First-principles data

1. low-density amorphous structure of InGaZnO<sub>4</sub> at 5.53 grams per cubic centimetre, Zn atom (bonded to 5 O; 3.59 Å from the defect) at interstitial H (charge -1; as a hydroxyl; nearest metals In at 2.5 Å, Ga at 2.5 Å, Ga at 2.6 Å, Zn at 2.6 Å and In at 3.1 Å): DFT (r2SCAN) (remark: such values missed their lab check; a learned potential made the glass; metals trap two of the electrons, and in HSE06 such forms are almost never as stable as charge +1; includes a lasting rearrangement of the glass) quadrupole coupling C_Q of ⁶⁷Zn -23.9 MHz, field-gradient asymmetry η 0.60